Simulation summary

rev-vdW-DF2 gives the cyclo-CCCH(O)CHCH adsorption structure on Ru(10$\bar{1}$1) a shortest O–Ru bond length between adsorbate and surface of 2.11 angstrom, a shortest C–Ru bond length between adsorbate and surface of 1.97 angstrom, a d_O–C of the adsorbed species of 1.46 angstrom, a max. C-H bond length (adsorbate) of 1.11 angstrom and a d$_{max}$(C-C) within the adsorbate of 1.55 angstrom.